Simulation summary

## [WO(H2PO4)2(OH)2(H2O)]⁰(aq), octahedral, singlet, ligand bound by 2 phosphoryl O, protonated at phosphoryl O ×4; ligand, in any protonation state: phosphate
B3LYP-D4/C-PCM with 12 explicit outer waters results
mean bond length from W to the ligand's phosphoryl O: 2.021 Å
mean bond length from W to oxo: 1.720 Å
mean bond length from W to hydroxide: 1.856 Å
mean bond length from W to water: 2.270 Å
number of hydrogen bonds donated to the outer waters: 6
number of hydrogen bonds accepted from the outer waters: 7